| Formula | Symmetry | System | Method | Remark | Result |
|---|---|---|---|---|---|
| Ag3BaSb2 | C2/m, monoclinic | (110) face, 13.2 Å thin film | r2SCAN+SOC | - | D(E) averaged from about 0.2 eV below to about 0.2 eV above E_F 0.179 states/eV per atom |
| CoNiPd2 | R3m, rhombohedral | (11-20) face, 5.3 Å thin film | DFT (PBEsol) | - | D(E) averaged from about 0.2 eV below to about 0.2 eV above E_F 1.424 states/eV per atom; spin polarization ratio near the Fermi energy -75.98 %; largest atomic spin magnetic moment 2.101 μ_B |
| YCo4Sn6 | I-42m | (001) surface, 13.9 Å film | DFT (LDA) | - | D(E) averaged from about 0.2 eV below to about 0.2 eV above E_F 0.649 states/eV per atom |
| Au2NiZn3 | P4/mmm, tetragonal | (110) face, 8.5 Å thin film | r2SCAN+rVV10 | doubtful | D(E) averaged from about 0.2 eV below to about 0.2 eV above E_F 0.384 states/eV per atom |
| Cu2GaZr | P63/mmc, hexagonal | (10-10) face, 10.8 Å thin film | DFT (LDA) | - | D(E) averaged from about 0.2 eV below to about 0.2 eV above E_F 0.490 states/eV per atom |
| AlNbRhRu | P4mm, tetragonal | (110) face, 6.3 Å thin film | vdW-DF3-opt2 | - | D(E) averaged from about 0.2 eV below to about 0.2 eV above E_F 0.598 states/eV per atom |
| NiSc3Zn2 | Cmmm, orthorhombic | (010) face, 20.6 Å thin film | DFT (PBEsol) | - | D(E) averaged from about 0.2 eV below to about 0.2 eV above E_F 0.814 states/eV per atom |
| Al3PtRu4Ti2 | R3m, rhombohedral | (11-20) face, 8.5 Å thin film | DFT (r2SCAN) | - | D(E) averaged from about 0.2 eV below to about 0.2 eV above E_F 0.561 states/eV per atom |
| B4Nb2Sc | Immm, orthorhombic | (010) face, 6.7 Å thin film | r2SCAN+rVV10 | - | D(E) averaged from about 0.2 eV below to about 0.2 eV above E_F 0.628 states/eV per atom |
| Ag5Au6Sn | C2/m, monoclinic | (010) face, 8.7 Å thin film | hybrid DFT (HSE06) | - | D(E) averaged from about 0.2 eV below to about 0.2 eV above E_F 0.259 states/eV per atom |
| AlNbC2 | R-3m | - | HISS | - | D(E) averaged from about 0.2 eV below to about 0.2 eV above E_F 0.104 states/eV per atom |
| Co3Si2 | P-3m1, trigonal | - | DFT (PBEsol) | - | D(E) averaged from about 0.2 eV below to about 0.2 eV above E_F 0.393 states/eV per atom |
| BaCoLa2 | P-3m1, trigonal | - | mBEEF | - | D(E) averaged from about 0.2 eV below to about 0.2 eV above E_F 1.006 states/eV per atom; Fermi velocity averaged over the Fermi surface 2.632 10⁵ m/s |
| CuNb3Ru4 | I4/mmm, tetragonal | (100) face, 8.8 Å thin film | HISS | - | D(E) averaged from about 0.2 eV below to about 0.2 eV above E_F 0.422 states/eV per atom |
| FeZn2 | Cmcm | (001) surface, 8.4 Å film | HISS | - | D(E) averaged from about 0.2 eV below to about 0.2 eV above E_F 0.312 states/eV per atom; spin polarization ratio near the Fermi energy -19.19 %; largest atomic spin magnetic moment 3.369 μ_B |
| Au3CaSn3 | P21/m, monoclinic | (010) face, 4.7 Å thin film | DFT (r2SCAN) | doubtful | D(E) averaged from about 0.2 eV below to about 0.2 eV above E_F 0.291 states/eV per atom |
| AgAu2CuSn2 | Cmme, orthorhombic | (110) face, 8.0 Å thin film | vdW-DF-C09 | - | D(E) averaged from about 0.2 eV below to about 0.2 eV above E_F 0.403 states/eV per atom |
| Ga4Ir2Sr3 | C2/m, monoclinic | (010) face, 6.7 Å thin film | vdW-DF | - | D(E) averaged from about 0.2 eV below to about 0.2 eV above E_F 0.507 states/eV per atom |
| HfRuSi | Pnma, orthorhombic | (100) face, 15.9 Å thin film | OFR2 | - | D(E) averaged from about 0.2 eV below to about 0.2 eV above E_F 0.575 states/eV per atom |
| BaCuSe2 | - | thin (001)-oriented layer, ~9 Å thick, indexed on the ordered crystal's axes, outermost Se replaced by Te | DFT (PBEsol) | - | D(E) averaged from about 0.2 eV below to about 0.2 eV above E_F 0.439 states/eV per atom |
| CuTa2W | - | thin (110)-oriented layer, film thickness ~9 Å | hybrid DFT (HSE06) | - | D(E) averaged from about 0.2 eV below to about 0.2 eV above E_F 0.602 states/eV per atom |
| CoCu2Ni2 | P-3m1, trigonal | (0001) face, 10.2 Å thin film | r2SCAN+rVV10 | - | D(E) averaged from about 0.2 eV below to about 0.2 eV above E_F 0.760 states/eV per atom; spin polarization ratio near the Fermi energy -58.11 %; largest atomic spin magnetic moment 1.984 μ_B |
| AlTaTiW | F-43m, cubic | - | DFT (r2SCAN) | doubtful | D(E) averaged from about 0.2 eV below to about 0.2 eV above E_F 0.307 states/eV per atom |
| RuRh2NiAl4 | P4mm | (110) surface, 10.5 Å film | DFT (LDA) | - | D(E) averaged from about 0.2 eV below to about 0.2 eV above E_F 0.393 states/eV per atom |